Simulation summary

harmonic transition-state theory on rev-vdW-DF2 gives dissociation of adsorbed I2 into 2 I adatoms on the Si-terminated NiSi2(111) surface (remark: this method missed its lab check on barriers; no saddle was found on the path) a log10 of the backward rate constant in s⁻¹ (300 °C, per site at unit coverages) of -2.8 and a log10 of the reaction probability per collision from the gas (300 °C) of 0.0.

RPBE predicts that a single Mo adatom on Rh(111) under 3% of biaxial tension (remark: not checked against measurements) has a hopping diffusion barrier in the easiest direction of 0.451 eV.

r²SCAN+rVV10 gives Zr(NMe2)4 adsorbed on β-Si3N4(0001) with 6.0 F and 6.0 NH per nm² (coverage 0.67 × 10¹⁴ cm⁻², molecular state) (remark: at best metastable, as a reacted form is lower in r2SCAN+rVV10) a deformation energy of the surface of 0.03 eV, a deformation energy of the adsorbate of 0.33 eV, an interaction energy of the deformed adsorbate and surface of -1.12 eV and a nonlocal dispersion term of the adsorption energy of -0.73 eV.

PBEsol on HSE06 geometries gives F at an interstitial site in c-indium oxide (charge 0, spin 1/2, about C1 symmetry, nucleus: In with 5 O at 2.11 to 2.21 Å and 1 F at 2.12 Å, 3.16 Å from the atom with the most spin) a quadrupole coupling eQVzz/h of ¹¹⁵In of 221 MHz and a net spin on the atom (in its Voronoi cell) of -0.001 electrons.

RPBE on r²SCAN geometries gives Fe substituting for Ir at the unstable stacking fault for 1/6[11-2] slip on (111) in cubic iridium (Fm-3m) (remark: not checked against measurements) a segregation energy (on the site nearest the fault plane, negative if bound) of -0.074 eV.

B2GP-PLYP-D3(BJ)//ωB97X-D3(BJ) predicts that the gas-phase dissociative electron attachment e⁻ + SiHF3 → SiHF2⁻ + F (remark: not checked against measurements) has a thermochemical threshold energy at 0 K of 5.34 eV.

a mean-field microkinetic model on RPBE//rev-vdW-DF2 (worse than guessing on published processes) predicts that thermal ALD MoSi2 (substrate: hexagonal MoSi2(10-11), termination: Si, pulse order: MoF5, Si2H6) (doses: 10 Pa for 2 s then 100 Pa for 10 s, with 5 s purges) (remark: this model missed its lab check; some by-products' volatility is assumed; saturation is unsure, as dense layers rebuild the surface; no growth of MoSi2; that may be false, as this functional puts deposition too far uphill) has a net Mo growth per cycle (300 °C) of 0.10 atoms/nm² and a net Si growth per cycle (300 °C) of 0.00 atoms/nm².

PBEsol gives a periodic stack of TiO2 and GeO2 (001) layers sharing one rutile lattice (period: 5 + 1 cation planes, stress: 0, space group: C2/m, axes: ideal rutile, a ≤ b) (remark: the same calculation in r2SCAN+rVV10 missed its lab check; undoped rutile TiO2 comes out much too soft) a soft-mode frequency along a of 64 cm-1, a soft-mode frequency along b of 64 cm-1, a soft-mode frequency along c of 90 cm-1, a soft-mode share of the ionic permittivity along a of 0.36, a soft-mode share of the ionic permittivity along b of 0.36 and a soft-mode share of the ionic permittivity along c of 0.71.

HSE06 (partly with r²SCAN force constants) + T-matrix and Boltzmann transport gives Zn on B's site in cubic BAs (F-43m) (charge -1, no free-carrier scattering, 1e20 defects/cm³) (remark: the same calculation in r2SCAN missed its lab check on dopants that give free carriers) a mean phonon-defect scattering rate from the force-constant change alone (1.5 THz) of 0.16 ns⁻¹, a mean phonon-defect scattering rate from the force-constant change alone (2 THz) of 0.54 ns⁻¹, a mean phonon-defect scattering rate from the force-constant change alone (3 THz) of 4.1 ns⁻¹, a mean phonon-defect scattering rate from the force-constant change alone (4 THz) of 55 ns⁻¹, a mean phonon-defect scattering rate from the force-constant change alone (6 THz) of 60 ns⁻¹ and a mean phonon-defect scattering rate from the force-constant change alone (8 THz) of 29 ns⁻¹.

RPBE//rev-vdW-DF2 gives 1,3-cyclohexadiene dissociation (C6H8* → cyclo-CH2CHCHCHCHCH* + H*) on Mo(321) (chd: 1,3-cyclohexadiene) an activation barrier from the adsorbed reactant of 0.82 eV and an energy of the transition state relative to the gas-phase reactant of -0.86 eV.

ωB97M-V//ωB97X-D3(BJ) predicts that the gas-phase dissociation Se(SiH3)2⁻ → Se(SiH3)⁻ + SiH3 (remark: not checked against measurements; the ion is at best metastable) has a dissociation energy at 0 K of 0.63 eV.

HSE06 on r²SCAN+rVV10 geometries gives Na/Ga co-doped rocksalt ZnO with 25% Na and 25% Ga on the cation sites (cell and ions relaxed to zero stress, single Zn24Na12Ga12O48 SQS cell) (remark: the same calculation in r2SCAN+rVV10 missed its lab check) an energy relative to the wurtzite phase of 56.9 meV per formula unit.

r²SCAN+rVV10 predicts that pyridine adsorbed on Si(100)-(2×1), with one NH2 and one H on each dimer, and every NH2 on the same side of the row (coverage 0.85 per nm², intact) has a deformation energy of the surface of 0.08 eV, a deformation energy of the adsorbate of 0.00 eV, an interaction energy of the deformed adsorbate and surface of -0.57 eV and a nonlocal dispersion term of the adsorption energy of -0.25 eV.

scalar-relativistic CCSD(T) predicts that a single gas-phase pair of neutral Ti and Ru atoms (state: lowest found, energy reference: free atoms) (remark: not checked against measurements; less sure, as one determinant describes the pair poorly) has an interaction energy (1.3 Å apart) of 14.46 eV, an interaction energy (1.4 Å apart) of 5.077 eV and an interaction energy (1.5 Å apart) of -0.301 eV.

r2SCAN gives P on N's site next to interstitial F in wurtzite GaN (P63mc) (charge +1, atom: F with 1 P at 1.68 Å and 1 Ga at 1.94 Å, part of the defect) a Bader charge of F (ground state) of -0.86 e.

transition-state theory on HSE06-D3(BJ)//r²SCAN+rVV10 gives RuO4 adsorbed on a full inhibitor layer of benzotriazole (bound by benzotriazole + OH* → C6H4N3* + H2O; 2.1 per nm²) on amorphous SiO2 film surface with an areal OH density of 4.1/nm² (simulation cell cross-section 1.45 nm²) (remark: not checked against measurements; one patch of a glass that a learned potential made; the slab has a lower form; with estimated vibrations) a Arrhenius activation energy of molecular desorption (250 °C) of 0.58 eV, a log10 of the rate constant of molecular desorption in s⁻¹ (150 °C) of 8.5, a log10 of the rate constant of molecular desorption in s⁻¹ (250 °C) of 9.8 and a log10 of the rate constant of molecular desorption in s⁻¹ (350 °C) of 10.7.

PBE0-D3(BJ)//ωB97X-D3(BJ) gives gaseous PtOBr (name: bromooxoplatinum) (remark: a ground state's spin is unsure) an electronic energy of the quartet relative to the doublet of 0.05 eV.

r²SCAN-D4//ωB97X-D3(BJ) predicts that the gas-phase abstraction Ir(acac)(CO)2 + NH2 → Ir(CH3C(O)CHC(CH2)O)(CO)2 + NH3 (acac: acetylacetonate) (remark: the same calculation in ωB97M-V missed its lab check on activation energies) has an activation enthalpy at 298 K (from separated reactants, doublet path) of 1.3 kJ/mol.

B2GP-PLYP-D3(BJ)//ωB97X-D3(BJ) gives the gas-phase ion-pair formation e⁻ + BH2(SiMe3) → BH(SiMe3)⁺ + H⁻ + e⁻ (remark: not checked against measurements) a thermochemical threshold energy at 0 K of 10.54 eV.

r²SCAN + T-matrix and Boltzmann transport predicts that a Cr substitutional on Ge in zinc blende GeSi (ordered structure, neutral charge state, 2 unpaired electrons, defect concentration 1×10²⁰ cm⁻³) (remark: this method missed its lab check; leaves out scattering by the defect's spin or reorientation; the real, disordered material conducts heat much less well) has a lattice thermal conductivity at 200 K of 76.5 W/(m K), a lattice thermal conductivity at 400 K of 45.5 W/(m K) and a lattice thermal conductivity at 600 K of 34.1 W/(m K).

transition-state theory on PBE0-D3(BJ) on r²SCAN+rVV10 geometries gives one NO molecule in amorphous SiOC (9 at.% C, no H, modeled as Si42C10O64) (remark: not checked against measurements; the glass is a bond-switching model; the search can miss sites where the gas takes an electron or reacts; uncertain by an order of magnitude or more; a real film may be far more permeable; in some cells what the saddle joins is unconfirmed, or the top is approximate, as no saddle converged, or the barrier is only a lower bound for its path) a log10 of the permeability in mol/(m s Pa) (dilute gas, 25 °C, median over 5 cells) of -22.5, a log10 of the permeability in mol/(m s Pa) (dilute gas, 200 °C, median over 5 cells) of -19.9, a log10 of the permeability in mol/(m s Pa) (dilute gas, 400 °C, median over 5 cells) of -18.5 and a log10 of the permeability in mol/(m s Pa) (dilute gas, 900 °C, median over 5 cells) of -16.9.

ωB97M-V//ωB97X-D3(BJ) predicts that the gas-phase dissociation SbBr2(NH2)⁻ → SbBr2⁻ + NH2 (remark: not checked against measurements; a ground state's spin is unsure) has a dissociation energy at 0 K of 2.64 eV.

LAK on r²SCAN geometries predicts that a Zn atom (bonded to 4 O; 3.84 Å from the defect) at an O vacancy holding one H (charge +1; as H on metal; the missing O was bonded to 2 Ga and 1 Zn; nearest metals Ga at 1.8 Å, Zn at 1.9 Å, Ga at 2.6 Å, Ga at 2.7 Å and Ga at 3.7 Å) in amorphous In-Ga-Zn oxide (In:Ga:Zn = 2:1:1) (remark: such values missed their lab check; a learned potential made the glass) has a quadrupole coupling C_Q of ⁶⁷Zn of 31.9 MHz.

r²SCAN with HSE06 band edges gives Mo at an interstitial site in monoclinic Al7InN8 (Cm) (atomically ordered alloy) (remark: a lower state may be missing; less sure for a partly filled d or f shell; an unsure finite-size correction; the host's gap may be too narrow) a transition level above valence band (+4/+3) of 0.71 eV, a transition level below conduction band (+4/+3) of 3.82 eV, a transition level above valence band (+3/+2) of 1.87 eV, a transition level below conduction band (+3/+2) of 2.66 eV, a transition level above valence band (+2/+1) of 2.75 eV and a transition level below conduction band (+2/+1) of 1.78 eV.

HSE06//r²SCAN+rVV10 gives the reaction HF(g) → HF(surface, split or whole) on initially bare amorphous InGaZnO4, after adsorbing 7.7 HF per nm² (1.16 nm² cell) (remark: not checked against measurements; a rebuilt layer, which a real surface needn't reach; one patch of a glass that a learned potential made) a mean reaction energy (from zero up to this coverage) of -1.37 eV and a mean reaction energy (from 6.0 per nm² up to this coverage) of -1.02 eV.

r²SCAN + Landauer transport predicts that the Σ61 (954)[-111] symmetric tilt grain boundary in fcc Al (remark: this method missed its lab check) has a specific resistance of 0.345 fΩ m², a mean electron reflection probability of 32.8 % and a Landauer conductance per area of 0.9498 ×10¹⁵ S/m².

r²SCAN+rVV10 gives charge-compensated Zn-doped tetragonal ZrO2 (P42/nmc) with Zn on 3.12% of cation sites and vacancies on 1.56% of O sites (0% biaxial strain relative to the polar phase's (111) plane, lowest-energy orientation for this phase, one Zr31ZnO63 SQS cell) a volume per cation site of 33.62 Å³ and a mean in-plane stress (positive if tensile) of 0.5 GPa.

ωB97X-D3(BJ) predicts that the product complex of the gas-phase ligand exchange Ta((CH3)3CN)(N(CH3)2)3 + AlH3 → TaH((CH3)3CN)(N(CH3)2)2 + AlH2(N(CH3)2) (spin singlet) has a Ta-N distance (bond that the reaction breaks) of 2.26 Å, a Ta-N Mayer bond order (bond that the reaction breaks) of 0.49, a Al-H distance (bond that the reaction breaks) of 3.85 Å, a Al-H Mayer bond order (bond that the reaction breaks) of 0.00, a Ta-H distance (bond that the reaction forms) of 1.81 Å and a Ta-H Mayer bond order (bond that the reaction forms) of 1.00.

transition-state theory on r²SCAN+rVV10 predicts that a single Mo adatom on the Cu_0.75Ga_0.25 top layer of Cu(100) (remark: not checked against measurements; the adatom is metastable, as it's lower once it enters or rearranges the surface; the added element's arrangement is assumed) has a rate per path of hopping in the easiest direction (25 °C) of 30000 s⁻¹, a rate per path of hopping in the easiest direction (100 °C) of 1.2e+06 s⁻¹, a rate per path of hopping in the easiest direction (250 °C) of 7.7e+07 s⁻¹ and a rate per path of hopping in the easiest direction (400 °C) of 7.9e+08 s⁻¹.

PBE0-D3(BJ) on r²SCAN+rVV10 geometries gives the reaction Si-C + CH3OH → Si-OCH3 + H-C of one molecule with one Si-C bond in Si36N22C28H54 model of a-SiCN:H at 39 at% H (one bond of length 1.89 Å, chosen for low product energy, between the attacked Si (bound to 1 H, 1 N and 2 C) and the departing C (bound to 1 H and 3 Si, at 90°, 110° and 146° to the bond)) (remark: the glass is a bond-switching model) a calculated gap of the cell at Γ (before the molecule comes) of 5.49 eV, a calculated gap of the cell at Γ (with the molecule beside it, before it reacts) of 5.58 eV, a calculated gap of the cell at Γ (at the transition state) of 5.63 eV and a calculated gap of the cell at Γ (in the product) of 5.57 eV.

r2SCAN gives an O vacancy with added NH near the interface of amorphous Al2O3 on amorphous InGaZnO4 (0.4 Å into the amorphous Al2O3 from interface 2) (remark: one site in one model; includes a wider rearrangement of the stack; an unsure charge correction; a lower structure may be missing; not checked against measurements) a binding energy (positive if bound) relative to a free NH radical (Fermi level at mid-gap of amorphous InGaZnO4) of 2.25 eV and a binding energy (positive if bound) relative to a free NH radical (Fermi level at the CBM of amorphous InGaZnO4) of 3.76 eV.

r²SCAN+rVV10//rev-vdW-DF2 gives the bond scission of adsorbed AlH(CH3)2I that gives AlH(CH3)I* and CH3* on the Al-terminated (110) surface of Al3Ti (remark: the same calculation in rev-vdW-DF2 missed its lab check; a bond is so stretched that an adsorbate may be little more than its pieces; only an estimate, as no saddle converged) an activation barrier from the adsorbed reactant of 0.15 eV.